Simulation summary

crystal, space group, case, theory, result, expt.
ThIBr, P63/mmc, -, r²SCAN+rVV10, formation energy -1.43 eV/atom, -
FeV2SbO8, Immm, -, r²SCAN+U, largest atomic moment 4.00 μB; magnetisation 0.00 T; lead of parallel spins over the best other order -25 meV per magnetic atom, -
Lu3GaC, Pm-3m, -, r2SCAN, volume 20.6 Å³/atom, -
Cs2FeF6, I4/mmm, -, r2SCAN, density 4.03 g/cm³; energy above competing phases -35 meV/atom; cohesive energy 3.98 eV/atom, -
LaRu2Si2N, I4/mmm, -, r2SCAN, density 7.10 g/cm³; energy above competing phases 5 meV/atom; cohesive energy 6.14 eV/atom; states at Fermi level 0.22 per eV per atom, -
FeS (iron(II) sulfide), P321, -, r2SCAN, density 4.87 g/cm³; cohesive energy 4.30 eV/atom, "FeS (NiAs type, P63/mmc): cohesive energy 4.14 eV per atom; FeS (phase not stated): density 4.8 g/cm³ (298 K)"
Li2SrH4, Cmmm, -, r2SCAN, electronic permittivity by r2SCAN 3.43, -
CrNiSi, Pnma, without spin polarization, r2SCAN, volume 11.4 Å³/atom, -